formula; space group; system; functional; remark; result
β-silicon nitride; -; Mg interstitial (Mgᵢ); r2SCAN with HSE06 band edges; further charges may be stable; spectral width of the emission at room temperature (h⁺ capture, initial q = +1) 0.59 eV
α-pentalithium aluminate; -; F dopant on an O site (F_O), 8c (0.23, 0.24, 0.75); r2SCAN with HSE06 band edges; -; spectral width of the emission at room temperature (h⁺ capture, initial q = 0) 0.92 eV
cubic Al₄Sb₃As; P4̄3m, #215; As monovacancy (V_As); r2SCAN+rVV10 with HSE06 band edges; further charges may be stable; spectral width of the emission at room temperature (h⁺ capture, initial q = 0) 0.34 eV
ilmenite-type calcium stannate; -; Li dopant on a Ca site (Li_Ca); r2SCAN with HSE06 band edges; -; emission FWHM at room temperature for electron capture in charge state 0 0.64 eV
orthorhombic MgSnAsP; I2₁2₁2₁, #24; O dopant on an As site (O_As); r2SCAN+rVV10 with HSE06 band edges; -; spectral width of the emission at room temperature (h⁺ capture, initial q = -1) 0.35 eV
triclinic tin(IV) iodate; P1̄, #2; native Sn interstitial (Snᵢ); r2SCAN+rVV10 with HSE06 band edges; further charges may be stable; emission FWHM at room temperature for electron capture in charge state +4 0.45 eV
cubic Zn₄P₆ON₁₂; I4̄3m, #217; O monovacancy (V_O); r2SCAN with HSE06 band edges; further charges may be stable; emission FWHM at room temperature for electron capture in charge state +2 0.70 eV
BeGeN2; Pna21; Li on Be's site; r2SCAN with HSE06 band edges; further charges may be stable; emission FWHM at room temperature for electron capture in charge state 0 0.56 eV
rhombohedral LuBi₃O₆; R3̄, #148; antisite Bi on the Lu sublattice (Bi_Lu), site at 0 0 0, multiplicity 3, Wyckoff letter a; r2SCAN with HSE06 band edges; further charges may be stable; emission FWHM at room temperature for electron capture in charge state +2 0.65 eV
2H-barium nickelate; P6₃/mmc, #194; N dopant on an O site (N_O); r2SCAN with HSE06 band edges; -; spectral width of the emission at room temperature (h⁺ capture, initial q = -1) 0.44 eV
monoclinic Sb₃O₄F; P2₁/c, #14; O monovacancy (V_O), Wyckoff 4e, x = 0.38, y = 0.17, z = 0.53; r2SCAN with HSE06 band edges; further charges may be stable; emission FWHM at room temperature for electron capture in charge state +2 0.67 eV
monoclinic arsenic triselenide; C2/m, #12; F dopant on a Se site (F_Se), 4i Wyckoff site with reduced coordinates (0.27, 0, 0.33); r2SCAN+rVV10 with HSE06 band edges; -; emission FWHM at room temperature for electron capture in charge state 0 0.36 eV
rhombohedral Ga₇Se₁₀; R32, #155; F dopant on a Se site (F_Se), crystallographic site 9d, x/a = 0.59, y/b = 0, z/c = 0; r2SCAN+rVV10 with HSE06 band edges; further charges may be stable; spectral width of the emission at room temperature (h⁺ capture, initial q = -1) 0.44 eV
orthorhombic Dy₂ZnS₄; Pnma, #62; Zr dopant on a Dy site (Zr_Dy), site at 0 0 0, multiplicity 4, Wyckoff letter a; r2SCAN with HSE06 band edges; -; spectral width of the emission at room temperature (h⁺ capture, initial q = 0) 0.37 eV
monoclinic Ca₂Ge₃O₈; C2/m, #12; Al dopant on a Ge site (Al_Ge), Wyck. 4h, x/a = 0, y/b = 0.26, z/c = 0.5; r2SCAN with HSE06 band edges; further charges may be stable; emission FWHM at room temperature for electron capture in charge state 0 0.71 eV
tetragonal Ba₃InSe₄Br; I4/mcm, #140; Sn dopant on an In site (Sn_In); r2SCAN+rVV10 with HSE06 band edges; -; spectral width of the emission at room temperature (h⁺ capture, initial q = 0) 0.46 eV
chalcopyrite magnesium silicon phosphide; -; antisite Si on the Mg sublattice (Si_Mg); r2SCAN with HSE06 band edges; further charges may be stable; spectral width of the emission at room temperature (h⁺ capture, initial q = +1) 0.34 eV
cubic Ca₃AsCl₃; Pm3̄m, #221; antisite As on the Cl sublattice (As_Cl); r2SCAN+rVV10 with HSE06 band edges; -; emission FWHM at room temperature for electron capture in charge state 0 0.38 eV
tetragonal BiGa₂S₄; P4/nnc, #126; S monovacancy (V_S); r2SCAN with HSE06 band edges; -; emission FWHM at room temperature for electron capture in charge state +2 0.57 eV
monoclinic RbBS₃; P2₁/c, #14; P dopant on a S site (P_S), Wyckoff 4e, x = 0.43, y = 0.68, z = 0.67; r2SCAN with HSE06 band edges; -; emission FWHM at room temperature for electron capture in charge state 0 0.62 eV
monoclinic hafnium oxide; P2₁/c, #14; P dopant on a Hf site (P_Hf); r2SCAN with HSE06 band edges; -; emission FWHM at room temperature for electron capture in charge state 0 0.85 eV
rhombohedral indium gallium zinc oxide; R3m, #160; Ca dopant on an In site (Ca_In); DD-RSH-CAM; further charges may be stable; emission FWHM at room temperature for electron capture in charge state 0 0.68 eV
monoclinic Cs₃Pr₂PmS₆; C2/m, #12; Zr dopant on a Pr site (Zr_Pr); r2SCAN+rVV10 with HSE06 band edges; further charges may be stable; spectral width of the emission at room temperature (h⁺ capture, initial q = 0) 0.34 eV
C; Fd-3m; interstitial H; HSE; -; emission FWHM at room temperature for electron capture in charge state +1 1.12 eV